Calculated properties

The reaction NH3(g) → NH2* + H* (dissociative adsorption) at the two atoms of one dimer (bare Si and bare Si) on otherwise H-terminated Si(001)-(2×1) (periodic surface cell, 2.36 nm²) was studied in transition-state theory on r²SCAN+rVV10 (remark: this method missed its lab check on barriers), where its lg(k/s⁻¹), adsorbed state → TS, at 400 °C equals 8.1, its lg(k/s⁻¹), adsorbed state → TS, at 600 °C equals 9.2, its lg(k/s⁻¹), adsorbed state → TS, at 800 °C equals 9.9 and its lg(k/s⁻¹), adsorbed state → TS, at 1000 °C equals 10.4.
Within transition-state theory on r²SCAN+rVV10, the reaction O-SiH3* + N2O → O-SiH2(OH)* + N2 (oxidant's insertion; following O-H* + SiH3(NiPr2) → O-SiH3* + HNiPr2; the grafted Si is bonded to one O of the surface) on α-cristobalite SiO2(101) with 4.9 single silanols per nm² (1.63 nm² cell) (remark: not checked against measurements) is found to have a lg(k/s⁻¹), adsorbed state → TS, at 300 °C of -4.7 and a lg(k/s⁻¹), adsorbed state → TS, at 400 °C of -2.1.
The reaction SiHCl3(g) → SiHCl2* + Cl* (dissociative adsorption) at neighbouring atoms of two dimers in one row (bare Ge and bare Ge) on otherwise H-terminated Si(001)-(2×1) (periodic surface cell, 2.36 nm²) was studied in transition-state theory on HSE06-D3(BJ)//r²SCAN+rVV10 (remark: r2SCAN+rVV10 missed its lab check on barriers), where its lg(k/s⁻¹), adsorbed state → TS, at 800 °C equals 10.6 and its lg(k/s⁻¹), adsorbed state → TS, at 1000 °C equals 10.8.